Within r2SCAN meta-GGA, the oxygen-vacancy–fluorine complex near the interface of m-HfO<sub>2</sub>(001) grown on a-SiO<sub>2</sub> (0.6 Å into the amorphous SiO2 from interface 1) (remark: one site in one model; includes a wider rearrangement of the stack; its depth differs with its charge; not checked against measurements) is found to have an energy gain on capture of a free F atom (positive if bound) without change of the charge state -1 of 5.81 eV and a binding energy (positive if bound) relative to a free F atom (Fermi level at the CBM of monoclinic HfO2) of 5.65 eV.
an interfacial N dangling bond backed by three Ga, with F added, in Al<sub>2</sub>O<sub>3</sub>/GaN(0001) (1.3 Å into the GaN from interface 2, the N face, (000-1), of GaN against Al2O3) was studied in r2SCAN meta-GGA (remark: one site in one model; the site was built around H, so may be tight; a lower structure may be missing; not checked against measurements), where its energy gain on capture of a free F atom (positive if bound) without change of the charge state 0 equals 2.44 eV and its F BE w.r.t. isolated atom (Fermi level at GaN VB maximum, positive = bound) equals 2.44 eV.
Within HISS, an O vacancy with added F near the interface of Al2SiO5 on GaN(0001) (0.8 Å into the amorphous Al2SiO5 from interface 1, the Ga face, (0001), of GaN against Al2SiO5) (remark: one site in one model; not checked against measurements) is found to have an energy gain on capture of a free F atom (positive if bound) without change of the charge state +1 of 6.34 eV and an energy released on binding a free F atom with the Fermi level at the bottom of the GaN conduction band of 5.57 eV.
Within HISS, the P vacancy-F complex in the near-interface region of Al<sub>2</sub>O<sub>3</sub> on In-terminated (001) InP (2.0 Å into the InP from interface 1, the upper cation-terminated (001) face of InP against Al2O3) (remark: one site in one model; includes a wider rearrangement of the stack; its depth differs with its charge; not checked against measurements) is found to have an energy gain on capture of a free F atom (positive if bound) without change of the charge state +1 of 4.27 eV, an energy gain on capture of a free F atom (positive if bound) without change of the charge state 0 of 5.37 eV, a F binding energy E<sub>b</sub> (free-atom reference, positive if bound, E<sub>F</sub> at InP midgap) of 4.81 eV and an energy released on binding a free F atom with the Fermi level at the bottom of the InP conduction band of 5.21 eV.
defect complex of an oxygen vacancy and an added fluorine atom near the a-Al<sub>2</sub>O<sub>3</sub>/a-SiO<sub>2</sub> heterointerface (2.1 Å into the amorphous Al2O3 from interface 1) was studied in HISS (remark: one site in one model; not checked against measurements), where its energy gain on capture of a free F atom (positive if bound) without change of the charge state +1 equals 7.30 eV and its energy gain on capture of a free F atom (positive if bound) without change of the charge state 0 equals 5.70 eV.
Within r²SCAN+rVV10, an S vacancy with added F near the interface of h-BN on monolayer MoS<sub>2</sub> (1.5 Å into the monolayer MoS2 from interface 1) (remark: one site in one model; the defect moves or rebonds away from this site; includes a wider rearrangement of the stack; not checked against measurements) is found to have an energy gain on capture of a free F atom (positive if bound) without change of the charge state 0 of 4.50 eV, an E<sub>bind</sub> (free F atom reference, >0 = bound), E<sub>F</sub> = E<sub>VBM</sub> of single-layer MoS<sub>2</sub> of 5.57 eV and a F binding energy vs. the free atom, positive when bound, E<sub>F</sub> at the 1L-MoS<sub>2</sub> mid-gap of 4.71 eV.
Within HISS, an O vacancy with added F near the interface of SiO<sub>2</sub> on the polar faces of GaN (1.4 Å into the amorphous SiO2 from interface 2, the N face, (000-1), of GaN against SiO2) (remark: one site in one model; its depth differs with its charge; not checked against measurements) is found to have an energy released on binding a free F atom with the Fermi level at the bottom of the GaN conduction band of 4.53 eV.